DFT results

Mg₃SnPb₂S₃Se₃ (Cm) | r2SCAN meta-GGA (remark: doubtful: it includes the strain energy of another functional's geometry) | energy of mixing ΔE_mix (reference states: MgPbSSe and MgSnSSe, both in space group R3m): -0.131 meV atom⁻¹
Mg₃Sn₂PbS₃Se₃ (Cm) | r2SCAN meta-GGA (remark: doubtful: it includes the strain energy of another functional's geometry) | energy of mixing ΔE_mix (reference states: MgPbSSe and MgSnSSe, both in space group R3m): 0.143 meV atom⁻¹